DFT results

When the (115) surface of Sr5Rh14B10 (Fmmm) is calculated with the study of adsorption in HSE06 (starting from r2SCAN's structures), the adsorption energy E_ads of CO calculated with the HSE06 hybrid functional is -2.134 eV. We ran the study of adsorption in HSE06 (starting from r2SCAN's structures) on a (001) slab of Hf4C3 (C2/c, no. 15) and found that its adsorption energy E_ads of CO calculated with the HSE06 hybrid functional is -3.171 eV. When a (110) slab of CrSnSbO6 (P4_2nm, no. 102) is calculated with the study of adsorption in HSE06 (starting from r2SCAN's structures), the adsorption energy E_ads of CO calculated with the HSE06 hybrid functional is -0.62 eV. When a (100) slab of NaSbI4 (P2/c, no. 13) (slab: large) is calculated with the study of adsorption in HSE06 (starting from r2SCAN+rVV10's structures), the adsorption energy E_ads of CO calculated with the HSE06 hybrid functional is 0.01 eV. When a (001) slab of TiNb4Mo3 (Pmmm, no. 47) is calculated with the study of adsorption in HSE06 (starting from r2SCAN's structures), the adsorption energy E_ads of CO calculated with the HSE06 hybrid functional is -3.432 eV. We ran the study of adsorption in HSE06 (starting from r2SCAN+rVV10's structures) on a (001) slab of copper(II) tetracyanonickelate (CuNi(CN)4) (Cmcm, no. 63) and found that its adsorption energy E_ads of CO calculated with the HSE06 hybrid functional is -0.06 eV. We ran the study of adsorption in HSE06 (starting from r2SCAN's structures) on the (001) surface of ZrTaN (P4/nmm) and found that its adsorption energy E_ads of CO calculated with the HSE06 hybrid functional is -0.697 eV. We ran the study of adsorption in HSE06 (starting from r2SCAN's structures) on a (110) slab of germanium disulphide (GeS2) (I-42d, no. 122) and found that its adsorption energy E_ads of CO calculated with the HSE06 hybrid functional is -0.13 eV. When a (010) slab of orthorhombic magnesium silicon nitride (Pna2_1, no. 33) (slab: large) is calculated with the study of adsorption in HSE06 (starting from r2SCAN+rVV10's structures), the adsorption energy E_ads of CO calculated with the HSE06 hybrid functional is -0.98 eV. We ran the study of adsorption in HSE06 (starting from r2SCAN+rVV10's structures) on a (100) slab of silicon(IV) sulfide (SiS2) (P2_1/c, no. 14) (slab: large) and found that its adsorption energy E_ads of CO calculated with the HSE06 hybrid functional is 0.01 eV. When a (01-12) slab of 3R-silver indium oxide is calculated with the study of adsorption in HSE06 (starting from r2SCAN's structures), the adsorption energy E_ads of CO calculated with the HSE06 hybrid functional is -0.16 eV. When the (102) surface of chalcopyrite CuBSe2 (I-42d) is calculated with the study of adsorption in HSE06 (starting from r2SCAN's structures), the adsorption energy E_ads of CO calculated with the HSE06 hybrid functional is -0.67 eV. We ran the study of adsorption in HSE06 (starting from r2SCAN+rVV10's structures) on a (010) slab of AgHC2O2 (P2_1/c, no. 14) (slab: large) and found that its adsorption energy E_ads of CO calculated with the HSE06 hybrid functional is -0.24 eV. We ran the study of adsorption in HSE06 (starting from r2SCAN's structures) on a (230) slab of ordered Mg0.25Zn0.75O (Pmn2_1, no. 31) (slab: large) and found that its adsorption energy E_ads of CO calculated with the HSE06 hybrid functional is -0.33 eV. When a (010) slab of Ag2CdSiTeS3 (Cm, no. 8) is calculated with the study of adsorption in HSE06 (starting from r2SCAN's structures), the adsorption energy E_ads of CO calculated with the HSE06 hybrid functional is -0.24 eV. We ran the study of adsorption in HSE06 (starting from r2SCAN+rVV10's structures) on a (001) slab of Sr2Sn (Pnma, no. 62) and found that its adsorption energy E_ads of CO calculated with the HSE06 hybrid functional is -0.78 eV.